First-principles data

YTlB2O6 (space group R-3) by MACE-MPA-0+D3(BJ) (machine-learned potential) → enthalpy of formation -2.53 eV per atom
HgPb4S3Se2 (space group I4/mmm) by MACE-MPA-0 (machine-learned potential) → enthalpy of formation -0.44 eV per atom
MnBa2SO6 (space group P4/mmm) by DFT-PBEsol (remark: not the ground state) → enthalpy of formation -1.87 eV per atom
Pd2Cu7La3 (space group R-3m) by DFT (LDA) (remark: doubtful: it includes the strain energy of another functional's geometry) → enthalpy of formation -0.23 eV per atom
Au3Pd4Cr (space group I4/mmm), FM spin arrangement by DFT (LDA) (remark: doubtful: it includes the strain energy of another functional's geometry) → enthalpy of formation -0.04 eV per atom
LaScOTe2 (space group P4/nmm) by MACE-MPA-0 (machine-learned potential) → enthalpy of formation -2.15 eV per atom
TaTi2C (space group P6_3/mmc) by OFR2 → enthalpy of formation -0.50 eV per atom
SnGeSi4 (space group Cm) by MS1 (remark: doubtful: it includes the strain energy of another functional's geometry) → enthalpy of formation 0.09 eV per atom
RhRb3H6 (space group Fm-3m) by LAK → enthalpy of formation -0.43 eV per atom
Sn3Si2C3 (space group Fmm2) by DFT-PBEsol → enthalpy of formation 0.63 eV per atom
VCoFe (space group P4/nmm) by MACE-MPA-0 (machine-learned potential) → enthalpy of formation -0.06 eV per atom
strontium arsenide (Sr3As2) (space group Fdd2) by DFT-HSE06 (remark: doubtful: it includes the strain energy of another functional's geometry) → enthalpy of formation -1.16 eV per atom; vs expt.: Sr3As2 (phase not stated): formation enthalpy = -147.3 kcal/mol (298 K)
Ti2LuYO6 (space group P-3m1) by DFT (LDA) (remark: doubtful: it includes the strain energy of another functional's geometry) → enthalpy of formation -3.54 eV per atom
AlGa5P4Sb2 (space group P3m1) by MS1 → enthalpy of formation -0.30 eV per atom
Ti5CuNi2 (space group P4/mmm) by DFT-HSE06 (remark: doubtful: it includes the strain energy of another functional's geometry) → enthalpy of formation -0.02 eV per atom
Ga5NPAs3 (space group Imm2) by DFT-HSE06 → enthalpy of formation -0.32 eV per atom
Li2N2C2SO (space group Pm) by HSE06+D3(BJ) (remark: doubtful: it includes the strain energy of another functional's geometry) → enthalpy of formation -0.73 eV per atom
MnMoTe4 (space group P-3m1) by r²SCAN+rVV10 → enthalpy of formation -0.23 eV per atom
cubic indium germanate by GAM (remark: doubtful: it includes the strain energy of another functional's geometry) → enthalpy of formation -1.42 eV per atom
PbCdSe2 (space group P3m1) by DFT-HSE06 → enthalpy of formation -0.58 eV per atom
SrScS2 (space group Imma), C2/m order by DFT-r2SCAN → enthalpy of formation -2.16 eV per atom
Ag2Au4Ca (space group I4/mmm) by WC (remark: doubtful: it includes the strain energy of another functional's geometry) → enthalpy of formation -0.34 eV per atom
Li2MgSiTe4 (space group I-42m) by DFT-r2SCAN → enthalpy of formation -0.75 eV per atom
CdAg2GeTe3Se (space group Cm) by MACE-MPA-0 (machine-learned potential) → enthalpy of formation -0.24 eV per atom